First-principles data

| crystal | symmetry | case | theory | electronic density of states near the Fermi level (within about 0.2 eV) [states/eV per atom] |
|---|---|---|---|---|
| Sr2Tl2NP | Pmmm | - | DFT-r2SCAN | 0.458 |
| Cd3Al2Ge3C2 | P-6m2 | under 3 GPa | DFT-r2SCAN | 0.435 |